Calculated properties

At the ωB97M-V//r²SCAN+rVV10 level, the reaction Sn* + 4 F* + 4 HCOOH(g) → Sn vacancy + Sn(HCOO)4(g) + 4 HF(g) at a top Sn atom (originally bonded to 5 O and 1 F) on surface-fluorinated rutile-type SnO2(110) with an areal F density of 9.3 nm⁻² (surface area of 1.29 nm² per cell) (remark: r2SCAN+rVV10 missed its lab check on which materials etch; sensitive to the slab's thickness) shows a net reaction energy per atom removed of 5.58 eV.

At the PBEsol ΔSCF on r²SCAN geometries level, Al on Y's site next to Hf on Y's site in cubic Y2O3 (Ia-3) (charge +1, on the Y site with 6 O at 2.25 to 2.33 Å and the Y site with 6 O at 2.28 Å, atom: Al with 4 O at 1.81 to 1.91 Å, part of the defect) (remark: such values missed their lab check, which had only other elements) shows a ΔE_B(Al 2p) relative to Al_Y (q = 0) of 0.39 eV.

At the DFT-HSE06 level, boron incorporated on the silicon sublattice (BSi) in 3C-silicon carbide (net magnetization 1 μB (q = 0), 0 μB (q = -1)) shows a mass-weighted displacement ΔQ between charge states 0 and -1 of 1.83 amu^½ Å and a largest atomic displacement between the 0 and -1 charge states of 0.36 Å.

At the HSE06//r²SCAN+rVV10 level, the removal of one surface atom as GeBr2(g) on H-capped Ge(100)-(2×1) dimer surface, one H per dimer atom, after Br substitution of 4.7 H per square nanometre (surface area of 1.28 nm² per cell) (remark: not checked against measurements; an upper bound) shows a lowest removal energy found among the sites, with any ligands supplied by the surface of 3.43 eV.

According to ωB97X-D3(BJ), gaseous Hf(CH2SiH2CH2SiH2(cyclo[CHCHCHCHCH]))(N(CH3)2)3 has a dipole moment of 2.42 D.

At the DFT-HSE06 level, the nitrogen–titanium complex (NO–TiIn) in c-indium oxide (charge +1, spin 1/2, on the In site with 6 O at a mean 2.19 Å, about C1 symmetry, nucleus: In with 5 O at 2.14 to 2.22 Å and 1 N at 2.21 Å, 2.21 Å from the atom with the most spin) (remark: this charge is never the stable one) shows a quadrupolar coupling constant C_Q of ¹¹⁵In of 117 MHz, an EFG asymmetry (V_xx − V_yy)/V_zz of 0.72, a Voronoi spin population of the atom of -0.006 electrons, an integrated s spin density inside the atomic PAW sphere of -0.006 electrons, a p-orbital spin population in the atom's PAW sphere of -0.005 electrons and a d-projected spin magnetization within the atom's PAW sphere of 0.001 electrons.

At the DFT-r2SCAN level, a Ga atom (bonded to 4 O; to 6 O without the defect; 2.07 Å from the defect) at an O vacancy (charge +2; the missing O was bonded to 2 In and 1 Ga; nearest metals Ga at 2.1 Å, In at 2.5 Å, In at 2.7 Å, In at 3.1 Å and In at 3.2 Å) in a-InGaO (In:Ga = 3:1) (remark: such values missed their lab check; a learned potential made the glass) shows a ⁷¹Ga C_Q of 17.4 MHz and an electric-field-gradient (EFG) asymmetry η of 0.72.

According to r²SCAN+rVV10, a single cobalt adatom on the (111) surface of iridium with quarter-monolayer oxygen coverage (remark: this method missed its lab check on metal adatoms; the adatom is metastable, as it's lower once it enters or rearranges the surface; functionals disagree on its spin; the added element's arrangement is assumed) has an adatom binding energy relative to the free atom (negative = bound) of -3.837 eV.

According to HSE06-D3(BJ)//r²SCAN+rVV10 with a CCSD(T) cluster correction, the etch step (*O)3Si(OH) + H2O(g) → (*O)2Si(OH)2 + *OH (H2O breaking the Si-O back bond) on NH2-terminated α-cristobalite SiO2(101) at 4.9 NH2 nm⁻² (simulation cell of 1.63 nm²) (remark: r2SCAN+rVV10 missed its lab check on barriers; a higher saddle may lie on the way; the surface is metastable, as it has a lower form) has a forward barrier from the adsorbed state of 1.96 eV, a transition-state energy relative to the separated reactants of 1.45 eV and an energy barrier for the reverse reaction of 1.40 eV.

According to ωB97M-V/C-PCM//B3LYP-D4, the conversion of SiF(SiH3)3 and S(O)2(OH)(OOH) to SiF(SiH3)2(OSiH3) and H2SO4 in an aqueous medium (1 M undissociated species in pure water, implicit solvent only) (remark: checked against only a few measurements) has a ΔG at 25 °C of -541.2 kJ mol⁻¹.

According to rev-vdW-DF2, a stack of α-In2Se3-type In2S3 (fourfold side up), α-In2Se3-type In2S3 (fourfold side down) and α-In2Se3-type In2S3 (fourfold side up) (bottom to top) in AcBbA BcCaB CbAaC stacking (stacking written from the bottom layer up, anion sites capitalized) (remark: not checked against measurements; this method probably binds layers somewhat too strongly) has a binding energy per interface between layers of 16.19 meV/Å².

According to r²SCAN ΔSCF on r²SCAN+rVV10 geometries, a C atom (bonded to H and 2 C, and to La of the surface; one of 2 alike) of intact adsorbed aniline on pristine hexagonal La2O3(0001) (0.83 nm⁻² coverage) (remark: its lab check passed, but had no case like this; a little less sure, as it converged slowly) has a binding energy E_b of the carbon 1s level with respect to the vacuum level of the surface without adsorbates (calibrated to one measured line) of 289.73 eV.

According to DFT-PBEsol, the band of the antisymmetric Si-N stretch of NH bonded to two Si (2 modes per cell) at the reacting site after the step N-H* + HfI4 → N-HfI3* + HI on β-Si3N4(0001) with 6.0 NH2 and 6.0 NH per nm² (1.5 nm² cell) (remark: such values missed their lab check in r2SCAN+rVV10; the product may have lower forms) has an intensity-weighted mean harmonic frequency of 935 cm^-1.

According to DFT-HSE06, C on O's site next to Mg on Al's site in alpha-Al2O3 (R-3c) (charge -1, spin 1, about C1 symmetry, nucleus: Al with 5 O at 1.87 to 2.01 Å and 1 C at 1.90 Å, 1.9 Å from the atom with the most spin) has a ²⁷Al quadrupolar coupling constant of -13.9 MHz, an EFG asymmetry (V_xx − V_yy)/V_zz of 0.10, a Voronoi spin population of the atom of 0.013 electrons, an integrated s spin density inside the atomic PAW sphere of -0.006 electrons, a p-orbital spin population in the atom's PAW sphere of -0.004 electrons and a d-projected spin magnetization within the atom's PAW sphere of 0.007 electrons.

At the r²SCAN+rVV10 level, a surface Zr atom (bonded to 6 O, and to S of the adsorbate; 1.6 Å below the adsorbate-free surface's top heavy atom) beside intact adsorbed H2S on hydroxylated (-111) face of monoclinic-phase ZrO2 bearing 4.5 bridging OH groups per square nanometer (0.75 nm⁻² coverage) (remark: at best metastable, as a reacted form is lower) shows a Zr-O bond length (min) of 2.02 Å, a largest bond length d(Zr–O) of 2.33 Å and a surface–adsorbate Zr–S bond length of 2.93 Å.

According to DFT-r2SCAN, Ru at the Σ3 (110) twist grain boundary in bcc Mo (substituting for Mo, 2.37 solute atoms per nm²) has a smallest distance between an ruthenium atom and any molybdenum atom of 2.67 Å, a net Bader charge of the Ru solute atom of -0.85 e and an additional expansion perpendicular to the boundary plane vs. the clean boundary of -0.04 Å.

At the PBE0-D3(BJ) on r²SCAN+rVV10 geometries level, the reaction Zr-O + NH3 → Zr-NH2 + H-O of one molecule with one Zr-O bond in glassy Zr2Al2O7 (for one 2.02 Å bond chosen as representative, with 7 O around the Zr under attack and 1 Al plus 2 Zr around the leaving O, at 106° and 121° to the bond) (remark: the same calculation in r2SCAN+rVV10 missed its lab check on reaction energies; a learned potential made the glass; other bonds change too; the search is unsure in glasses with a metal; the attacked bond doesn't fully break; includes a lasting rearrangement of the glass) shows a ΔE_rxn (vs. free molecule + empty glass, negative = favourable) of 1.77 eV.

At the PBEsol on rescaled RPBE geometries level, I at a vacancy trap site in Ni (nickel) (Fm-3m, #225) (ferromagnetic host, iodine adjacent to 12 nickel atoms, counting the energy to form the vacancy, supplied by HI giving off H2) (remark: not checked against measurements) shows a solution energy without ZPE correction of 2.01 eV and an E_sol incl. RPBE ZPE of 2.03 eV.

At the r²SCAN on HSE06 geometries level, the strontium–tantalum complex (SrHf–TaHf) in baddeleyite-type hafnium oxide (charge 0, spin 1/2, about C1 symmetry, nucleus: O with 2 Hf at 2.03 to 2.09 Å, 1 O at 2.08 Å and 1 Sr at 2.37 Å, with the most spin) shows a quadrupolar coupling constant χ of oxygen-17 of -8.14 MHz and a Voronoi spin population of the atom of 0.520 electrons.

According to RPBE//rev-vdW-DF2, HCO* on Rh(211) at an EtCp precoverage of 1.7 nm⁻² (in-plane cell area 1.78 nm²) (remark: the same calculation in rev-vdW-DF2 missed its lab check on clean surfaces) has a formation energy referenced to gas-phase CH4, H2O and H2 of 1.53 eV.

According to LAK on r²SCAN geometries, an In atom (bonded to 6 O; 3.23 Å from the defect) at an O vacancy with one H 2.1 Å away (charge -1; as H on metal; the missing O was bonded to 1 Ga and 3 Zn; the metals nearest to the vacant site are Ga at 1.5 Å, Zn at 1.7 Å, Zn at 1.8 Å, Zn at 2.0 Å and Zn at 3.3 Å) in amorphous In-Ga-Zn oxide (In:Ga:Zn = 1:1:2) (remark: such values missed their lab check, which had only other elements; a learned potential made the glass; it may ionize in a larger cell; metals trap two of the electrons, and in HSE06 such forms are almost never as stable as charge +1) has a ¹¹⁵In C_Q of 127 MHz.

According to DFT-r2SCAN, cleavage through a sheet of Sb on Si sites in the (111) plane of CoSi2 (Fm-3m) (fluorite-type structure, 2.05 Sb per nm² or 1 per 4 primitive cells of the plane, neutral cell, cut between atomic planes 1.53 Å apart, with Si outermost on both sides) (remark: not checked against measurements) has a change in relaxed work of separation per Sb atom (bulk-to-surface segregation energy, negative if embrittling) of -2.34 eV, a relative change in relaxed W_sep vs. the pure crystal of -22.8 % and a Griffith work of fracture after relaxation (both fracture surfaces together) of 2.59 J/m².

According to DFT-HSE06, scandium incorporated on the molybdenum sublattice (ScMo) in 2H-molybdenum ditelluride (P6_3/mmc, #194) (remark: not checked against measurements) has an upper limit of the stable charge-state range of 0.00 e.

According to LAK on r²SCAN geometries, an H atom (neighbours Ga at 1.58 Å (which has 3 O); nearest O at 2.70 and 2.71 Å) at an O vacancy holding one H (charge 0; as H on metal; the missing O was bonded to 2 Ga and 1 Zn; nearest metals Ga at 1.7 Å, Ga at 2.0 Å, Zn at 2.1 Å, Zn at 2.5 Å and Zn at 3.4 Å) in a-GaZnO (Ga:Zn = 1:2) (remark: not checked against measurements; a learned potential made the glass; this form is never the stable one in HSE06) has a Fermi contact term of the ¹H hyperfine interaction of 73.9 MHz, a smallest-magnitude principal value of the ¹H hyperfine tensor of 66.6 MHz, a second-strongest principal hyperfine coupling to the hydrogen-1 nucleus of 67.9 MHz and a ¹H hyperfine coupling tensor principal component (largest in magnitude) of 87.1 MHz.

At the DFT-r2SCAN level, He at a vacancy trap on the N sublattice of WN (tungsten mononitride) (Pm-3m, #221) (helium with 5 N in its first coordination shell) shows a smallest ħω of the three localized He modes in a rigid host lattice of 62 meV, an intermediate ħω of the three localized He modes in a rigid host lattice of 90 meV and a highest He vibrational frequency ħω in the rigid-lattice approximation of 90 meV.

At the r²SCAN+rVV10 level, a freestanding ZrO2 membrane with (001) faces and 6 cation layers, derived from the polar oIII polymorph (Pca2_1) (polar axis ∥ c, per 1×2 cell of 53 Å²: 2 OH⁻ on the positive face, 2 H⁺ on the negative face, 2 Sm-for-Zr substitutions, 1 O vacancy, with Sm in the surface cation layer at the negative end of the polarization) (remark: not checked against measurements; sensitive to the arrangement of H) shows a doping-induced change in the vacuum level difference (positive polar surface minus negative polar surface) of -0.08 eV.

According to rev-vdW-DF2, the Al(CH3)3/IrAl(110) adsorption system (Al/Ir-terminated, 2.9 CH2CHCH2/nm² preadsorbed) (in-plane cell area 1.02 nm²) (remark: a bond is so stretched that an adsorbate may be little more than its pieces; an adsorbed state may be short-lived; it may split as it lands) has a q_Bader(ads) of 0.34 e, a change in surface work function after adsorption of 0.21 eV and an ω_max of the adsorbate (harmonic) of 3024 cm^-1.

According to optB88-vdW on rev-vdW-DF2 geometries, an ordered monolayer of the phosphonic acid C8H19O3P (R-PO(OH)2 → RPO3H* + ½ H2, R = octyl) on clean platinum (111) surface (surface density 3.75 molecules per nm², 1 in each cell) (remark: not checked against measurements) has a ΔE_rxn per molecule (vs uncoated surface + gas, negative if favourable) of -1.83 eV.

At the rev-vdW-DF2 level, the reaction Cu(Cp)* + O* → Cu(cyclo[CCHCHCHCH])* + OH* on Cu(111) shows a C-H separation at the saddle point for the dissociating bond of 1.48 Å, a forming H-O bond distance at the TS of 1.20 Å, a ν_imag of the transition state (magnitude, slab frozen) of 1325 cm^-1, a net Bader charge on the adsorbate in the activated complex of -1.00 e and a change in forward activation energy on including zero-point energy of -0.19 eV.

At the r²SCAN+rVV10 level, the etch step *Ga + *AsH + HCl(g) + H2O(g) → *Ga-Cl + *AsH-H + H2O(g) (HCl splitting its H-Cl bond over Ga and AsH, with H2O as the proton's relay) on GaAs(100)-(2×2), ending in As dimers with one H each (1.28 nm² cell) (remark: not checked against measurements) shows an E_coads of both molecules before reaction (negative if bound) of -0.77 eV, a ΔE (separated reactants → separated products) of -0.68 eV, a reaction energy before product desorption, relative to the separated reactants of -1.05 eV and an E_des of the gaseous product of 0.38 eV.

At the DD-PBE0 on HSE06 geometries level, the gallium–zinc complex (GaAl–ZnAl) in wurtzite aluminum nitride (charge 0, spin 1/2, about Cs symmetry, nucleus: Al with 4 N at 1.87 to 1.90 Å, 1.9 Å from the atom with the most spin) (remark: the isotropic part lacks core polarization) shows an isotropic component of the aluminum-27 hyperfine interaction of -22.9 MHz and an axial part b of the aluminum-27 hyperfine interaction (A∥ = A_iso + 2b) of 0.86 MHz.

According to DFT-HSE06, osmium incorporated on the zinc sublattice (OsZn) in zincite (zinc oxide) (Q = +3, S = 1/2, point group ~Cs) has a spin population summed over all O atoms of 0.27 electrons, a spin population summed over all Os atoms of 0.70 electrons and a spin population summed over all Zn atoms of 0.03 electrons.